Calculated properties

The etch step (*O)3Si(CH3) + HF(g) → (*O)3SiF + CH4(g) (HF replacing CH3) on amorphous SiO2 with 4.1 Si-CH3 per nm² (reactant-state bonds at one Si centre: r(Si–O) = 1.62/1.64/1.67 Å, r(Si–C) = 1.85 Å, cell area = 1.45 nm²) was studied in ωB97M-V//r²SCAN+rVV10 with a CCSD(T) cluster correction (remark: not checked against measurements; one patch of a glass that a learned potential made; one site of one small amorphous model), where its adsorption energy before reaction (negative if bound) equals -0.39 eV. The reaction PH3(g) → PH2* + H* (dissociative adsorption) at two bonded surface atoms (bare Si and bare Si) on H/Si(110) surface, H-covered everywhere but the reaction site (surface cell area 1.25 nm²) was studied in RPBE//r²SCAN+rVV10 (remark: not checked against measurements), where its adsorption energy before reaction (negative if bound) equals -0.47 eV and its E$_{rxn}$ (product vs. separated reactants) equals -1.73 eV. Within HSE06-D3(BJ)//r²SCAN+rVV10, the etch step (*Si)2(*SiH)GeH + Cl2(g) → (*Si)2GeHCl + *SiHCl (Cl2 breaking the Ge-Si dimer bond) on Si$_{0.5}$Ge$_{0.5}$(100) 2×1 with a single H bonded to each dimer atom (starting geometry around one Ge atom: Ge-H bond of 1.54 Å, Ge-Si bonds of 2.40, 2.41 and 2.44 Å, in a cell of 1.22 nm²) (remark: not checked against measurements; one random arrangement of the alloy) is found to have an adsorption energy before reaction (negative if bound) of -0.26 eV, a product energy with respect to the separated reactants of -3.20 eV and a ΔE (separated reactants → product, best site) of -3.37 eV.